DFT results

Task: estimate the HSE06 result for Ta on Mo's site in free-standing monolayer MoS2 (2H) under 4% biaxial tension (remark: a lower bound, as the guest's own compounds aren't counted; not checked against measurements).
Answer: defect formation energy in the neutral charge state, Mo-rich limit, bulk bcc Ta as the Ta reservoir -0.96 eV and defect formation energy in the neutral charge state, S-rich limit, bulk bcc Ta as the Ta reservoir -3.73 eV